First-principles data

Formula & Space group & System & Functional & Remark & Result \\
\hline
galena (PbS) & Fm-3m & substitutional Mg on the Pb site, using elemental reference phases for the atomic chemical potentials & r2SCAN+rVV10 with HSE06 band edges & not checked against measurements & formation energy with the Fermi level at midgap -1.53 eV; lowest-formation-energy charge state at midgap 0.00 e \\
the reactant complex of the gas-phase insertion SiH2I2 + GeH2 → GeH2ISiH2I & - & singlet & PBE0-D3(BJ)//ωB97X-D3(BJ) & not checked against measurements & 298 K enthalpy referenced to the isolated reactants -58.2 kJ mol⁻¹ \\
NH3* dissociation to NH2* + H* on Cl/Ru(0001) with 6.9 Cl atoms/nm² & - & lateral cell area: 1.02 nm² & rev-vdW-DF2 & - & transition-state N–H bond length for the bond being broken 1.62 Å; magnitude of the imaginary vibrational wavenumber at the saddle point, slab kept rigid 1020 cm⁻¹; net QTAIM charge on the adsorbate in the transition state -0.21 e; E_ZPE(TS) − E_ZPE(IS) -0.28 eV \\
α-cristobalite SiO2(101) with 4.9 NH2 per nm² & - & etch step (*O)3Si(NH2) + HF(g) → (*O)2SiF(NH2) + *OH (HF breaking the Si-O back bond, with a neighbouring group of the surface as the proton's relay), 1.63 nm² cell & r2SCAN+rVV10 & the surface is metastable, as it has a lower form; charges from the smooth valence density & Bader charge summed over all atoms from the incoming gas in the adsorbed-product configuration -0.40 e \\
6-atom Bi nanocluster on a single-layer 1T-PtSe2 nanosheet & - & most stable structure located, not reacted with the substrate & DFT (PBEsol) & the same calculation in r2SCAN+rVV10 missed its lab check & Eb = [n E_adatom/slab − E_cluster/slab − (n − 1) E_slab]/n 1.67 eV; adatom detachment energy (one atom, final state an isolated adatom) 2.07 eV; Eb/n relative to isolated gas-phase atoms (positive = bound) 2.55 eV; energy to split into supported clusters of 4 and 2 atoms 1.44 eV; energy to split into supported clusters of 3 and 3 atoms 2.04 eV \\
4H-SiC & - & substitutional Ti on the Si site paired with substitutional P on the C site, 4H polytype, charge 0, spin 1/2, on the quasi-cubic site of C and the quasi-cubic site of Si, about Cs symmetry, nucleus: Si with 4 C at 1.84 to 1.94 Å, 2.69 Å from the atom with the most spin, mean of 2 alike & r2SCAN on HSE06 geometries & not fully relaxed; the isotropic part lacks core polarization & isotropic part of the ²⁹Si hyperfine tensor -18.2 MHz; silicon-29 dipolar hyperfine coupling constant (A∥ − A_iso)/2 -1.08 MHz \\
Si & Fd-3m & cleavage fracture on a (111) plane decorated with P_Si substitutional defects, P coverage 3.9 atoms nm⁻² or 1 per 2 primitive 1×1 cells, no net cell charge, cleavage through a 2.36 Å interlayer gap & r2SCAN+rVV10 on r2SCAN geometries & not checked against measurements; may depend on the slab's thickness; less certain, as the guest may lift the face's reconstruction & relaxed ΔW_sep per P atom (bulk-to-surface E_seg, negative if embrittling) -1.50 eV; relative change in relaxed work of separation with respect to the pure crystal -28.3 %; ideal work of separation to form two relaxed surfaces 2.36 J m-2 \\
subsurface interstitial N under the Rh(100) surface & - & the most weakly bound atom of an adsorbed layer of 5.2 N atoms/nm² (3 per cell), with the others left on the surface, most stable site 2.15 to 4.3 Å deep & r2SCAN+rVV10 on rescaled rev-vdW-DF2 geometries & the same calculation in rev-vdW-DF2 missed its lab check on pure metals & E_rel with respect to N_ads 2.20 eV \\
reaction chd* → cyclo[CH2CHCHCHCHCH]* + H* on Mo(110) precovered with 2.3 (Cp) per nm² & - & 1.75 nm² cell, chd: 1,3-cyclohexadiene & rev-vdW-DF2 & this method missed its lab check on clean surfaces' barriers & Ea from the adsorbed reactant 0.18 eV \\
bare Cu(111) & - & surface Cu atom (bonded to 9 Cu, and to S of the adsorbate; 0.1 Å above the adsorbate-free surface's top heavy atom; one of 2 alike) beside intact adsorbed Et2S, coverage 1.14 per nm² & PBEsol ΔSCF on r2SCAN+rVV10 geometries & its lab check passed, but had no case like this & binding energy of the Cu 2p3/2 photoemission line (zero at the Fermi level, calibrated using one measured line) 932.82 eV; Cu 2p3/2 binding energy shift relative to the substrate peak 0.01 eV \\
monolayer AgScP2S6 in the CuInP2S6 structure & - & undistorted form, lattice and atoms fully relaxed & r2SCAN meta-GGA & not checked against measurements; it has no polar well & ΔE relative to the polar state 0.07 meV per 10-atom cell \\
amorphous Ga-Zn-O with Ga:Zn = 5:1 & - & Ga atom (bonded to 4 O; 3.81 Å from the defect) at an O vacancy (charge 0; the missing O was bonded to 3 Ga; nearest metals Ga at 1.5 Å, Ga at 1.8 Å, Ga at 2.4 Å, Zn at 3.2 Å and Ga at 3.5 Å) & LAK on r2SCAN geometries & such values missed their lab check; a learned potential made the glass & quadrupole interaction constant C_Q of the ⁷¹Ga nucleus -19.4 MHz \\
bare anatase TiO2(101) & - & surface Ti atom (bonded to 5 O, and to Cl of the adsorbate; 0.8 Å below the adsorbate-free surface's top heavy atom; one of 2 alike) beside reacted SiCl4 (split into Cl3Si (on O and Ti) and Cl (on Ti)), coverage 0.86 per nm² & HSE06 ΔSCF on r2SCAN+rVV10 geometries & its lab check passed, but had no case like this; other products may be lower; less sure for a transition metal in a compound & Ti 2p3/2 binding energy shift relative to the substrate peak -0.23 eV \\
hydroxylated monoclinic ZrO2(001), with 7.5 bridging OH per nm², after replacing 5.6 OH per nm² by F & - & removal of one surface atom as ZrF4(g), 1.07 nm² cell & RPBE//r2SCAN+rVV10 & not checked against measurements; an upper bound & energy of removal at the most favourable site found, using surface ligands where any are needed 2.50 eV \\
an SnS-type monolayer of PbSnSSe (Sn and S above, Pb and Se below) & - & relaxed from a polar start & r2SCAN meta-GGA & not checked against measurements & calculated electronic band gap 1.70 eV \\
Nb2O5 in non-crystalline form & - & reaction Nb-O + CH3OH → Nb-OCH3 + H-O of one molecule with one Nb-O bond, 3-bond average, typical sites & r2SCAN+rVV10 & barely checked against measurements; a learned potential made the glass; probably about 0.2 eV too low, to judge by coupled cluster on molecules; the search is unsure in glasses with a metal; at some sites the attacked bond doesn't fully break; the search may have missed a lower form; at some sites it includes a lasting rearrangement of the glass & relative TS energy ΔETS (w.r.t. the gas-phase reactant and guest-free glass) 0.99 eV \\
a single Si adatom on Zn(0001) & - & - & DFT (PBEsol) & the same calculation in r2SCAN+rVV10 missed its lab check on barriers & activation energy for adatom hopping along the easiest direction 0.144 eV \\
Ga3AlP4 & P-43m & Ba on Ga's site, an ordered alloy & DD-RSH-CAM & this method missed its lab check & (0/+) CTL above the VBM 0.43 eV; (0/+) CTL below the CBM 1.94 eV; (-/0) CTL above the VBM 1.09 eV; (-/0) CTL below the CBM 1.29 eV \\
wurtzite AlN & - & missing Al atom paired with substitutional S on the N site, total magnetization (μB): 2 for q = 0, 1 for q = -1, metastable minimum for q = -1 & HISS & such values missed their lab check & FWHM at 0 K of the luminescence from electron capture by a centre of charge 0 0.59 eV; PL FWHM (0 K, hole capture, initial charge -1) 0.59 eV \\
amorphous In-Ga-Zn oxide (In:Ga:Zn = 5:1:6) & - & In atom (bonded to 5 O; 3.92 Å from the defect) at an O vacancy (charge +2; the missing O was bonded to 2 In and 2 Zn; nearest metals Zn at 2.1 Å, In at 2.2 Å, In at 2.6 Å, Zn at 2.8 Å and Zn at 3.1 Å) & r2SCAN meta-GGA & not checked against measurements; a learned potential made the glass; without the cell's charged background, about 0.2 eV higher per unit of positive charge; with the core hole its sign may differ & In 1s binding energy shift in the initial-state approximation, relative to the In mean in the pristine film 0.34 eV; initial-state In 1s core-level shift (CLS) from the same atom's binding energy in the pristine structure 0.23 eV \\
W2C & P-31m & substitutional In on the C site, lowest-energy inequivalent site & PBEsol on r2SCAN geometries & not checked against measurements & solution energy of In relative to bulk In and diamond 7.57 eV \\
interstitial O near the SiO2/4H-SiC interfaces on both polar faces (model 3) & - & 1.0 Å deep in amorphous SiO2, counted from interface 1 (Si face (0001) of 4H-SiC), coordinated by 2 Si at charge 0, by 2 Si at charge -2 & HSE06 hybrid DFT & one site in one model; its rebonding leaves an atom further out short of a bond; the defect moves or rebonds away from this site; this method missed its lab check & isotropic hyperfine constant a_iso for C-13 on the atom carrying the most spin, charge state -1 87.1 MHz \\
bare Re(0001) & - & ordered monolayer of the thiol C12H26S (R-SH → RS* + ½ H2, R = dodecyl), 3.81 molecules per nm², 1 per cell & rev-vdW-DF2 & - & number of gauche defects in the chains 0 per cell; ⟨N_bonds⟩ (molecule–surface) 3 per molecule; average adsorbate–substrate bond length d(S–Re) 2.59 Å \\
amorphous In-Zn oxide (In:Zn = 1:5) & - & Zn atom (neighbours O at 1.85, 1.88 and 1.89 Å; nearest metal Zn at 2.88 Å; 2.35 Å from the defect) at an O vacancy (charge +2; the missing O was bonded to 1 In and 2 Zn; nearest metals In at 2.1 Å, Zn at 2.3 Å, Zn at 2.4 Å, Zn at 3.1 Å and Zn at 3.1 Å) & r2SCAN meta-GGA & such values missed their lab check; a learned potential made the glass & zinc-67 quadrupolar coupling C_Q 58.6 MHz; η (EFG) 0.18 \\
amorphous In-Zn-O with In:Zn = 1:3 & - & O atom (bonded to 1 In and 2 Zn; to 1 In and 3 Zn without the defect; 3.01 Å from the defect) at an O vacancy holding one H (charge +1; as H on metal; the missing O was bonded to 1 In and 3 Zn; nearest metals In at 1.8 Å, Zn at 2.1 Å, Zn at 2.2 Å, Zn at 2.2 Å and In at 3.3 Å) & r2SCAN meta-GGA & such values missed their lab check; a learned potential made the glass & nuclear quadrupole coupling constant C_Q of ¹⁷O 4.38 MHz; η (EFG) 0.32 \\
monoclinic HfO2 & P21/c & N interstitial paired with substitutional Zr on the Hf site, charge 0, spin 1/2, about C1 symmetry, nucleus: Hf with 7 O at 2.07 to 2.29 Å and 1 N at 2.21 Å, 2.21 Å from the atom with the most spin & HSE06 hybrid DFT & this charge is never the stable one; the isotropic part lacks core polarization & ¹⁷⁷Hf Fermi contact hyperfine interaction -11.9 MHz; ¹⁷⁷Hf anisotropic hyperfine parameter b (A∥ = a + 2b) -0.20 MHz \\
polar orthorhombic (Pca21) Hf0.5Zr0.5O2 with Ga on 12.5% of the cation sites and compensating vacancies on 3.12% of the O sites & - & (001) layer under equibiaxial strain of 0%, one Hf14Zr14Ga4O62 special quasi-random cell, domain-wall-free switching through Pbcm with oxygen displaced across the cation layers & DFT-LDA & not checked against measurements; includes an atom's hop to another site & ΔEsw (switching barrier) 137.5 meV per formula unit; total energy change on polarization reversal with the dopant configuration frozen 18.0 meV per formula unit; spontaneous polarisation along c, taken as half the switched charge 75.6 μC/cm2 \\
NiSi2 & Fm-3m & vacancy-assisted Ag migration, substitutional on the Si site, paired with a Si vacancy, chemical potentials limited by the elemental phases or spontaneous vacancy formation, competing compounds neglected & r2SCAN meta-GGA & this method missed its lab check; an upper bound; diffusion in real samples may be far faster & activation energy for diffusion including vacancy formation in the nickel-rich limit 1.52 eV; activation energy for diffusion including vacancy formation in the silicon-rich limit 1.69 eV \\
metal-ferroelectric-metal stack of (111)-oriented Pca2_1 Hf0.5Zr0.5O2 and Pt(111) electrodes at zero bias & - & 6 cation planes thick, ordered alloy, fcc Pt strained to fit the film, abrupt single-domain model, polarization counted from cubic fluorite, with 1/2 N added for each outermost cation at its top interface, polarized toward the top interface & LDA on r2SCAN+rVV10 geometries & the same calculation in HSE06 missed its lab check; an electrode reconstructed & EC − EF at the interface that the polarisation points away from 2.04 eV; Φn (P pointing toward the interface) 1.78 eV; hole Schottky barrier height with polarization pointing away from the interface 1.96 eV; depth of the valence-band maximum below the electrode Fermi level (P toward the interface) 2.22 eV \\
LaF3 (0001) & - & ligand transfer F* + MoO2Cl2 → Cl* + MoO2FCl, which hands Cl to a top La atom (originally bonded to 9 F), A = 1.33 nm² per surface cell & HSE06-D3(BJ)//r2SCAN+rVV10 & not checked against measurements; other bonds change too & ΔE (separated reactants → separated products) -0.14 eV; ΔE from separated reactants to adsorbed products, prior to desorption -1.52 eV; energy change on desorption of the gaseous product 1.38 eV \\
an SnS-type monolayer of GeTe & - & in a form with the polar displacement turned along the zigzag axis, on the polar form's lattice & DFT-LDA & not checked against measurements; the gap closes, so it's sensitive to the k-mesh & E_tot w.r.t. the polar form 5.89 meV per 4-atom cell \\
Si vacancy with added 4 H near the interface of Si3N4 on Si(001) & - & 3.8 angstroms inside the silicon from interface 1 & HSE06 hybrid DFT & one site in one model; this method missed its lab check & isotropic 29Si hyperfine parameter at the most spin-polarized atom in charge state +1 -263.6 MHz \\